Computed values

We ran LDA on neutral Li on the Nb site in ferroelectric lithium niobate [R3c] (40-atom cell, from the pure elements) and found that its ΔEf is 13.51 eV.

We ran PBE on a neutral Si vacancy in ZrSiS [Cmme] (under +1.6% of biaxial strain in the (110) plane, 24-atom cell, from the pure elements) (remark: doubtful: it includes the strain energy of another functional's geometry) and found that its ΔEf is 1.91 eV.

We ran PET-OMat-S (machine-learned potential) on neutral Ti on the Hf site in Hf₂TiSe₆ [P-3m1] (36-atom cell, from the pure elements) (remark: doubtful: it includes the strain energy of another functional's geometry) and found that its ΔEf is 0.56 eV.

When neutral As on the P site in CuPt-ordered In₂PAs [R3m] (28-atom cell, from the pure elements) is calculated with SevenNet-0 (machine-learned potential), the ΔEf is -0.02 eV.

When a neutral Al vacancy (site 2 of 2) in dhcp Al [P63/mmc] (48-atom cell, from the pure elements) is calculated with PBEsol (remark: doubtful: it includes the strain energy of another functional's geometry), the ΔEf is 0.89 eV.

We ran PBEsol on a neutral vacant In site in CuAu-ordered InAlAs₂ (under -2.4% of biaxial strain in the (001) plane, 32-atom cell, from the pure elements) and found that its ΔEf is 2.82 eV.

We ran LDA on a neutral vacant C site (site 2 of 3) in HfTaNbC₃ [Imm2] (30-atom cell, from the pure elements) (remark: doubtful: it includes the strain energy of another functional's geometry) and found that its ΔEf is 0.94 eV.

When a neutral Bi vacancy (site 2 of 2) in Bi2TiMoO8 [C2] (24-atom cell, from the pure elements) is calculated with PBE, the ΔEf is 6.24 eV.